DFT results

[r2SCAN] Pb4ZrTiO12 [Cmmm, no. 65]: high-frequency dielectric constant ε∞ (r2SCAN) = 6.06
[HSE06] Mg17V6O32 [R-3m, no. 166]: net magnetic moment μ = 0.00 μB per atom
[r2SCAN] ScZrFeAl3 [R3m, no. 160]: B0 = 109 GPa
[PET-OMAD, anharmonic (SCPH), static frequency at 300 K, on a structure that the potential relaxed and DFT didn't] AgHg2BSe4 [I-4, no. 82], temperature: 300: lowest static optical phonon frequency at Γ (SCPH, ML potential, 300 K) = 20 cm^-1
[HSE06 with spin-orbit coupling where it matters, at 300 K] ordered BeSe0.5S0.5 [P6_3mc, no. 186]: hole density-of-states effective mass (HSE06) = 0.55 m_0
[HSE06] CuZn2Si4BN8 [Pmn21]: E_form = -0.78 eV/atom
[r2SCAN+rVV10] NiPdTe3 [P6_3mc, no. 186]: net magnetic moment μ = 0.00 μB per atom
[r2SCAN+rVV10] MgGeAs2 [I-42d, no. 122]: net magnetic moment μ = 0.00 μB per atom
[r2SCAN] Ag15Cd8ZnAlGe7Se32 (101) surface [P1, no. 1]: surface energy = 0.33 J m⁻²
[RPBE against the same mixture] Lu2InSi2 [P4/mbm, no. 127], compare: mixture: RPBE energy relative to the mixture of competing phases = 62 meV per atom
[r2SCAN] ScNb2Tc2 [I4/mmm, no. 139]: mean formation energy of a set of vacancies = 2.43 eV
[r2SCAN+rVV10] RbCuZnS2 [I-4m2, no. 119]: volume = 20.5 Å³ per atom
[r2SCAN] Lu2Si2O7 [P4_12_12, no. 92]: volumetric mass density = 6.70 g/cc, formation energy with respect to competing phases = 9 meV per atom, crystal binding energy relative to isolated atoms = 6.92 eV/atom [expt.: Lu2Si2O7 (thortveitite type, monoclinic, C2/m): density = 6.23 g/cm³]
[HSE06] (NH4)6Rb3Mg7Ru2F27 [R-3]: E_form = -1.98 eV/atom
[r2SCAN] LiBa2GaO4 [P3221]: shear modulus of elasticity = 37 GPa, E-modulus = 95 GPa
[r2SCAN] Y3Pt8Ga3 [Pm-3m]: E_form = -0.81 eV/atom